1. tetragonal PbSn4 (I-4m2): PET-MAD-S 1.6 (machine-learned potential) shear modulus (Hill average) 16.24 GPa, Young's modulus (Hill average) 42.46 GPa, elastic constant C11 62.53 GPa, elastic constant C12 18.64 GPa, elastic constant C13 29.59 GPa, elastic constant C33 49.76 GPa
2. orthorhombic CdAl2O4 (Cmcm): SevenNet-0 (machine-learned potential) shear modulus (Hill average) 60.70 GPa, Young's modulus (Hill average) 163.9 GPa, highest zone-centre vibration of the computed cell 690.5 cm⁻¹, Poisson's ratio (Hill average) 0.350, longitudinal speed of sound in a polycrystal 6.864 km/s, transverse speed of sound in a polycrystal 3.298 km/s
3. cubic BaCaSn2O6 (Fm-3m): SevenNet-0 (machine-learned potential) shear modulus (Hill average) 81.23 GPa, Young's modulus (Hill average) 204.1 GPa, highest zone-centre vibration of the computed cell 775.5 cm⁻¹, Poisson's ratio (Hill average) 0.256, longitudinal speed of sound in a polycrystal 6.418 km/s, transverse speed of sound in a polycrystal 3.674 km/s
4. rhombohedral VSiC2 (R3m): PET-OMat-S (machine-learned potential) shear modulus (Hill average) 84.18 GPa, Young's modulus (Hill average) 220.9 GPa, elastic constant C11 351.7 GPa, elastic constant C12 120.4 GPa, elastic constant C13 110.5 GPa, elastic constant C33 380.1 GPa
5. hexagonal Sc2TaNbN4 (P-6m2): PET-MAD-S 1.6 (machine-learned potential) shear modulus (Hill average) 186.1 GPa, Young's modulus (Hill average) 447.1 GPa, elastic constant C11 501.9 GPa, elastic constant C12 128.0 GPa, elastic constant C13 122.5 GPa, elastic constant C33 495.1 GPa
6. In4Ga4As6SbP (Pm): SevenNet-l3i5 (machine-learned potential) shear modulus (Hill average) 24.59 GPa, Young's modulus (Hill average) 63.42 GPa, highest zone-centre vibration of the computed cell 304.0 cm⁻¹, energy of mixing from In2Ga2As3Sb and In2Ga2As3P in the R3m structure -1.392 meV/atom, Poisson's ratio (Hill average) 0.289, Vickers hardness (empirical estimate) 3.714 GPa
7. trigonal CoPtNi (P3m1): PET-OMat-S (machine-learned potential) shear modulus (Hill average) 97.23 GPa, Young's modulus (Hill average) 252.4 GPa, elastic constant C11 376.8 GPa, elastic constant C12 149.5 GPa, elastic constant C13 115.8 GPa, elastic constant C33 360.5 GPa
8. tetragonal MgZnO2 (P-4m2): PBEsol+D3(BJ) shear modulus (Hill average) 32.26 GPa, Young's modulus (Hill average) 89.68 GPa, energy of mixing from ZnO and MgO in the F-43m structure -23.57 meV/atom